Calculated properties

Task: estimate the PBE+U result for F5 K1 V1 in Pmc2₁, #26.
Answer: largest on-site spin moment 0.990 Bohr magnetons